{"formula": "aqueous-phase scission of the molybdenum–oxygen bond in MoO2(OH)-OMoO2OH (a molecular model for MoO3) by the OH⁻ ion", "case": "3 further explicit waters, etchant at 1 mol/L, hydrolysis", "xc": "DLPNO-CCSD(T)/CBS//B3LYP-D4 plus ωB97M-V/SMD solvation", "remark": "this method missed its lab check; includes the metal's uptake of water; the metal may hold too few waters; forms with a further bridge, which can be much lower, were left out", "Gibbs energy of the reactant complex relative to the separated reactants (25 °C) [kJ/mol]": -88.9, "Gibbs energy of the transition state relative to the separated reactants (Mo-O breaks, 25 °C) [kJ/mol]": -51.1, "Gibbs energy of the product complex relative to the separated reactants (25 °C) [kJ/mol]": -55.9}
{"formula": "the aqueous cleavage of the Si-Si bond of Si(OH)3-SiH3 (a cluster model of silicon) by HCl", "case": "3 further explicit waters, etchant at 1 mol/L, its parts already together, direct path with no adduct", "xc": "DLPNO-CCSD(T)/CBS//B3LYP-D4 plus ωB97M-V/SMD solvation", "remark": "this method missed its lab check", "Gibbs energy of the reactant complex relative to the separated reactants (25 °C) [kJ/mol]": 12.8, "Gibbs energy of the transition state relative to the separated reactants (Si-Cl forms, Si-Si breaks and 2 H transfers, 25 °C) [kJ/mol]": 129.8, "Gibbs energy of the product complex relative to the separated reactants (25 °C) [kJ/mol]": -74.5}
{"formula": "Sn–O bond-breaking reaction of HBr with the Sn(CH3)(OH)2-OSn(OH)2CH3 cluster (Sn-oxo photoresist model) in water", "case": "3 further explicit waters, etchant at 1 mol/L, its parts already together, a path on which the metal first binds the new group", "xc": "ωB97M-V/SMD//B3LYP-D4", "remark": "this method missed its lab check; includes the metal's uptake of water; the metal may hold too few waters; forms with a further bridge, which can be much lower, were left out", "Gibbs energy of the reactant complex relative to the separated reactants (25 °C) [kJ/mol]": -40.1, "Gibbs energy of the first transition state relative to the separated reactants (Sn-Br forms, 25 °C) [kJ/mol]": -22.3, "Gibbs energy of the intermediate relative to the separated reactants (with the bond whole and a new group other than water on the metal, 25 °C) [kJ/mol]": -63.9, "Gibbs energy of the product complex relative to the separated reactants (25 °C) [kJ/mol]": -40.0}
{"formula": "aqueous cleavage of the Si-O bond of Si(OH)2-O in the ring Si(OH)2O(Si(OH)2O)2 (a cluster model of strained SiO2) by HF2⁻", "case": "3 further explicit waters, etchant at 1 mol/L, associative path", "xc": "PBE0-D3(BJ)/SMD//B3LYP-D4", "remark": "this method missed its lab check", "Gibbs energy of the reactant complex relative to the separated reactants (25 °C) [kJ/mol]": -24.5, "Gibbs energy of the first transition state relative to the separated reactants (Si-F forms, 25 °C) [kJ/mol]": 29.4, "Gibbs energy of the intermediate relative to the separated reactants (adduct, 25 °C) [kJ/mol]": 20.6, "Gibbs energy of the second transition state relative to the separated reactants (Si-O breaks and H transfer, 25 °C) [kJ/mol]": 27.5, "Gibbs energy of the product complex relative to the separated reactants (25 °C) [kJ/mol]": -14.8}